Calculated properties

optB88-vdW//rev-vdW-DF2 gives the reaction Ti(CH3NCH2)(N(CH3)2)3* → Ti(N(CH3)2)3* + CH3NCH2* on Si/Ti-terminated C54-TiSi2(131) (axes a < b < c) (remark: the same calculation in rev-vdW-DF2 missed its lab check) an activation energy (Ea) relative to the adsorbed reactant state of 0.27 eV.
harmonic transition-state theory on optB88-vdW//rev-vdW-DF2 predicts that the splitting of surface-bound N₂H₄ into 2 surface-bound NH₂ fragments on the (101̄5) face of ruthenium already carrying 5.9 C₂H₅ per square nanometer (periodic surface cell of 1.35 square nanometres) (remark: the same calculation in rev-vdW-DF2 missed its lab check on clean surfaces' barriers; the layer has a lower arrangement that the search missed; the layer rearranges into a higher form than its reference, and a lower one may exist; the search may have missed a lower arrangement of the layer) has a decadic logarithm of the forward rate coefficient in s⁻¹ at 200 °C of 8.3, a decadic logarithm of the forward rate coefficient in s⁻¹ at 300 °C of 9.1, a decadic logarithm of the forward rate coefficient in s⁻¹ at 400 °C of 9.6 and a base-10 logarithm of the per-site reverse rate constant in s⁻¹ at 300 °C and unit coverages of -9.5.
r2SCAN+rVV10 predicts that the etch step *Al + *OH + HF(g) + NH3(g) → *Al-F + H2O(g) + NH3(g) (HF turning OH into H2O, with NH3 as the proton's relay) on hydroxylated α-Al2O3(1-102), with 4.1 terminal OH and 4.1 bridging OH per nm² (1.22 nm² cell) has a dipole moment change Δμz per cell (z pointing out of the surface, after minus before the step, any volatile product removed) of -0.26 e Å.
optB88-vdW on rev-vdW-DF2 geometries predicts that an ordered monolayer of the aminosilane C10H16F9NSi (O-H* + R-SiMe2(NMe2) → O-SiMe2R* + HNMe2, R = 1H,1H,2H,2H-perfluorohexyl) on α-quartz SiO₂(0001) surface with a geminal silanol density of 9.7 nm⁻² (remark: this kind of calculation missed its lab check) has a most favourable monolayer density in terms of energy per molecule (of 1.95, 2.44 and 3.25) of 1.95 molecules/nm².
r2SCAN with HSE06 band edges gives a Ba atom occupying a Zn lattice site in MgZn₃Se₄ (P4̄3m) (ordered alloy, at the chemical-potential limit that minimizes the defect formation energy, μ_Ba = -4.69 eV and μ_Zn = -1.62 eV referenced to the elements) (remark: not converged with the cell's size; not checked against measurements) an E_form at the VBM (q = +1) of 1.72 eV, an E_form at the VBM (q = 0) of 1.97 eV and a defect formation energy E^f for a mid-gap Fermi level of 1.97 eV.
PBEsol ΔSCF on r2SCAN+rVV10 geometries predicts that a surface Zn atom (bonded to 3 O, and to Zn of the adsorbate; 1.4 Å below the adsorbate-free surface's top heavy atom) beside intact adsorbed ZnEt2 on hydroxylated wurtzite ZnO(0001) (5.6 bridging OH/nm²) (adsorption density 0.92 nm⁻²) (remark: its lab check passed, but had no case like this; the slab has an unscreened polarization field; the slab's own field lowers the top's lines by roughly 0.2 eV against the substrate's; at best metastable, as a reacted form is lower; a bond of the surface opens) has a ΔBE(Zn 2p3/2) vs. the substrate peak of 0.49 eV.
r2SCAN ΔSCF predicts that a Zn atom (neighbours O at 1.95, 1.98, 1.99 and 2.07 Å; nearest metal Zn at 2.81 Å; 2.43 Å from the defect) at interstitial H (charge +1; as a hydroxyl; nearest metals Zn at 2.4 Å, Zn at 2.4 Å, Zn at 2.6 Å, In at 2.6 Å and In at 2.9 Å) in amorphous InZnO_x (In/Zn = 1/3) (remark: not checked against measurements; a learned potential made the glass; without the cell's charged background, about 0.2 eV higher per unit of positive charge) has a zinc 2p core-level binding energy minus its mean value in the film without defects of 0.03 eV.
HSE06 predicts that Be on Ga's site next to a vacancy of Ga in wurtzite GaN (P63mc) (charge -2, spin 1, about C1 symmetry, nucleus: Ga with 4 N at 1.92 to 1.95 Å, 3.94 Å from the atom with the most spin) (remark: the isotropic part lacks core polarization) has a smallest-magnitude principal value of the ⁶⁹Ga hyperfine tensor of -45.9 MHz, a ⁶⁹Ga A-tensor eigenvalue of intermediate magnitude of -50.1 MHz and a gallium-69 hyperfine parameter along the principal axis of strongest coupling of -51.7 MHz.
HSE06 predicts that interstitial C near the SiO₂ interfaces with the +c and −c polar faces of 4H-SiC (interface model 3) (4H-SiC(0001) Si-face/SiO₂ interface 1, site 1.5 Å on the 4H-SiC side, 2 C and 1 Si bonds at charge +2 vs. 1 C and 3 Si bonds at charge -2) (remark: one site in one model; its depth differs with its charge; this method missed its lab check) has an effective correlation energy U for defect charge q = -1 of 0.62 eV.
r2SCAN on HSE06 geometries gives a Hg atom occupying an Al lattice site in wurtzite AlN (charge 0, spin 1/2, about C3v symmetry, nucleus: Al with 4 N at 1.87 to 1.89 Å, 1.89 Å from the atom with the most spin, mean of 3 alike) (remark: the isotropic part lacks core polarization) a ²⁷Al Fermi contact coupling A_iso of -18.9 MHz and a b(²⁷Al) = (A∥ − A_iso)/2 of 0.43 MHz.
HSE06 predicts that O-deficient site (V_O) with added H close to the a-HfO₂/a-InGaZn₄O₇ interface (depth in a-InGaZn₄O₇ = 0.6 Å, relative to interface 1) (remark: one site in one model; the defect moves or rebonds away from this site; a lower state of another sort isn't counted; a lower structure may be missing; the passivant doesn't stay bonded at the defect; a nearby site is lower; includes a wider rearrangement of the stack; its depth differs with its charge; not checked against measurements) has a reaction energy for defect passivation using H₂ molecules as source or sink of atoms, Fermi level at the middle of the amorphous InGaZn₄O₇ band gap (exothermic negative) of -2.52 eV.
HSE06 + one-dimensional multiphonon theory gives a pair made of an O atom occupying a C lattice site and a C vacancy in 4H-SiC (C(h) and C(k) sites, total magnetization 1 μ_B (q = +1) and 0 μ_B (q = 0)) (remark: from an extrapolated curve; other routes probably dominate; such values missed their lab check badly, and real capture can be far faster) a direct MPE hole capture cross section at 300 K (initial charge 0) of 2e-20 cm², a direct MPE hole capture cross section at 150 K (initial charge 0) of 1.5e-20 cm², a direct MPE hole capture cross section at 450 K (initial charge 0) of 4.3e-20 cm², a direct multiphonon rate coefficient for hole capture at T = 300 K into the defect with initial charge q = 0 of 1.9e-13 cm³/s and an Ea of the hole-capture cross-section σp(T) around 300 K (initial charge state q = 0) of 0.03 eV.
ωB97M-V/C-PCM//B3LYP-D4 predicts that hydrolytic Si–N scission mediated by aqueous NH₃ in a Si(NHSiH₃)₂(NH₂)-NHSiH₃ cluster representing silicon nitride (3 additional explicit H₂O, etchant at 1 mol L⁻¹, associative reaction path) (remark: this method missed its lab check; in ωB97M-V/SMD it lies below a neighboring minimum, so is no barrier from that side) has a Gibbs free energy of the fourth transition state (H transfer) relative to the separated reactants at 25 °C of 67.4 kJ mol⁻¹.
harmonic transition-state theory on rev-vdW-DF2 predicts that the reaction SiH4* → SiH3* + H* on Ir(111) precovered with 1.9 acac per nm² (1.61 nm² cell, acac: acetylacetonate) (remark: this method missed its lab check on clean surfaces' barriers; an adsorbed state may be short-lived; it may split as it lands; the path may rise further; only an estimate, as no saddle converged) has a decadic logarithm of the forward rate coefficient in s⁻¹ at 200 °C of 9.2, a decadic logarithm of the forward rate coefficient in s⁻¹ at 300 °C of 9.6 and a decadic logarithm of the forward rate coefficient in s⁻¹ at 400 °C of 9.9.
r2SCAN+rVV10 gives the band of the rock of NH2 bonded to Si (2 modes per cell) at the reacting site before the step N-HfCl(NH2)2* + NH3 → N-Hf(NH2)3* + HCl (earlier: HfCl4 binds at N-H and loses Cl as HCl, then NH3 replaces the grafted group's Cl with NH2, releasing HCl (twice)) on β-Si3N4(0001) with 6.0 NH2 and 6.0 NH per nm² (1.5 nm² cell) (remark: not checked against measurements) an IR band intensity per simulation cell (electric field along the surface normal) of 4.0 km/mol.
optB88-vdW//rev-vdW-DF2 gives Mo((CH3)3CN)2Cl2 adsorbed on Mo(110) precovered with 3.4 C2H5 per nm² (periodic surface cell of 1.75 square nanometres) (remark: the same calculation in rev-vdW-DF2 missed its lab check on clean surfaces; it may split as it lands; an adsorbed state may be short-lived) a shift in adsorption energy vs. the clean surface (positive if weaker) of 1.28 eV.